Computed values

Formula & System & Functional & Volume per cation at the transition state [Å3] & Ratio of lattice constants c/a at the transition state & Calculated E$_{gap}$ (at the transition state) [eV] \\
\hline
wurtzite Al$_{0.75}$Sc$_{0.25}$N:O with 6.25% anion-site substitution and 2.08% of cation sites vacant for charge compensation & film orientation (0001), biaxial strain +2%, one Al$_{35}$Sc$_{12}$N$_{45}$O$_{3}$ SQS, switching path: uniform, via layered hexagonal & r²SCAN+rVV10 & 20.43 & 1.330 & 2.29 \\